Crystal & Case & Functional & Remark & Result \\
\hline
B19 WIr & - & r²SCAN with spin–orbit coupling & not checked against measurements & electron-phonon coupling constant λ 0.481; transport electron-phonon coupling constant λ_tr (along a) 0.490; transport electron-phonon coupling constant λ_tr (along b) 0.510; transport electron-phonon coupling constant λ_tr (along c) 0.408; logarithmic average phonon energy ω_log 16.9 meV \\
Si–Ge oxidation by HO2⁻(aq) in SiGe modeled as the SiHF2-GeH3 cluster & 3 further explicit waters, etchant at 1 mol/L, multistep oxidation & ωB97M-V/SMD//B3LYP-D4 & this method missed its lab check; ωB97M-V's barriers for Ge and SiGe are far above those from measured etch rates & gas-phase electronic part of the Gibbs energy barrier at 25 °C 43.5 kJ/mol; continuum solvation part of the Gibbs energy barrier at 25 °C -0.7 kJ/mol; zero-point part of the Gibbs energy barrier at 25 °C -5.9 kJ/mol; thermal enthalpy part of the Gibbs energy barrier at 25 °C -0.2 kJ/mol; entropic (-TΔS) part of the Gibbs energy barrier at 25 °C 2.1 kJ/mol \\
amorphous InGaZnO_x (In/Ga/Zn molar ratio 2/1/2) & O atom (neighbours Zn at 1.97 Å (which has 4 O), Zn at 2.04 Å (5 O), In at 2.11 Å (5 O), In at 2.18 Å (6 O)), defect-free, quenched sample 4, 1 eV broadening, energy scale calibrated to ZnO's measured peak & r²SCAN with a full core hole & such values missed their lab check; a learned potential made the glass & onset of the O K-edge absorption (where the cross-section reaches 0.25 Mb) 532.12 eV; centroid of the O K-edge absorption (over 528 to 548 eV) 538.53 eV; peak energy of the O K-edge absorption (1st of 2 peaks) 534.4 eV; peak energy of the O K-edge absorption (2nd of 2 peaks) 538.4 eV \\
clean Ru(0001) surface & tricarbonyl(trimethylenemethane)ruthenium adsorbed on a full inhibitor layer of ethanethiol (bound by EtSH → C2H5S* + ½ H2; 6.3 per nm²), less one molecule per cell,, 1.57 nm² cell & r²SCAN+rVV10 & not checked against measurements & molecular adsorption energy (negative if bound) -0.52 eV \\